Computed values

At the DD-r2SCANH level, ZnBe₃Se₄ [P4̄3m] shows a calculated E_g (direct) of 4.005 eV.

At the DFT-PBEsol level, AlCoIrTi [F4̄3m] shows a K_0 of 219 GPa.